Calculated properties

Mg2Cd3TeS4 in I-4m2, tetragonal by r2SCAN+rVV10 -> rms atomic displacement of magnesium per Cartesian direction at 298 K 0.119 Å, rms atomic displacement of cadmium per Cartesian direction at 298 K 0.137 Å, rms atomic displacement of tellurium per Cartesian direction at 298 K 0.131 Å, rms atomic displacement of sulfur per Cartesian direction at 298 K 0.114 Å